formula, symmetry, system, method, remark, result
delafossite CoPtO2, -, "Re at the Co position, 1 in 7", BEEF-vdW, doubtful, density of states within about 0.4 eV of the Fermi level 0.409 states/eV per atom; spin polarisation near the Fermi level -14.37 %; net spin moment of the cell 2.338 μB
Hf4GeSi, P4/mcc, "V substituting for Hf, 1 in 16", PBEsol, -, density of states within about 0.4 eV of the Fermi level 0.464 states/eV per atom
ScGe (scandium monogermanide), Pnma, "neutral Ge interstitial, 32-atom cell", PBEsol, -, density of states within about 0.4 eV of the Fermi level 0.515 states/eV per atom
C15 Co2Ta, -, -, BLYP, -, density of states within about 0.4 eV of the Fermi level 1.508 states/eV per atom; spin polarisation near the Fermi level -3.38 %; largest spin moment on one atom 0.094 μB
copper aluminate spinel, -, "Nb at the Al position, 1 in 8", HSE06, -, density of states within about 0.4 eV of the Fermi level 0.106 states/eV per atom; spin polarisation near the Fermi level -99.81 %; net spin moment of the cell 2 μB; largest spin moment on one atom 0.671 μB
Sn8AuPd, P2/c, -, PBEsol, -, density of states within about 0.4 eV of the Fermi level 0.390 states/eV per atom
VNbCSn, P-3m1, "neutral C-site vacancy (next to 6 Nb), 32-atom cell", r2SCAN, -, density of states within about 0.4 eV of the Fermi level 0.592 states/eV per atom
ZrNi12, I4/mmm, -, r2SCAN, -, density of states within about 0.4 eV of the Fermi level 1.219 states/eV per atom; spin polarisation near the Fermi level -64.19 %; largest spin moment on one atom 0.605 μB